{"formula": "amorphous InGaZnO₄ (a-InGaZnO₄)", "case": "O atom (bonded to 1 In, 1 Ga and 2 Zn; 2.76 Å from the defect) at interstitial H (charge -1; as H on metal; nearest metals Zn at 1.8 Å, Ga at 1.8 Å, In at 2.1 Å, In at 2.7 Å and Zn at 3.1 Å)", "xc": "LAK on r2SCAN geometries", "remark": "such values missed their lab check; a learned potential made the glass; usually not the lowest form at this charge", "quadrupole coupling C_Q of ¹⁷O [MHz]": -3.12}